DFT results

LAK + Landauer transport run on H impurity in a Σ7 [1̄11](321) symmetric tilt boundary of BCC Mo, interstitial impurity, 5.38 impurity atoms per nm² (remark: the same calculation in r2SCAN missed its lab check on pure metals' clean boundaries; may not be converged) finished: increase in resistance-area product over the clean boundary = 0.053 fΩ m², areal resistance = 0.855 fΩ m², R̄ = 49.5 %, ballistic Landauer conductance per unit area = 0.5790 ×10¹⁵ S/m²